First-principles data

Formula; Symmetry; Case; Functional; E_vac − E_F [eV]
InAu3Sn3; R-3; (10-11) surface, 13.1 Å film; HSE06 hybrid DFT; 4.41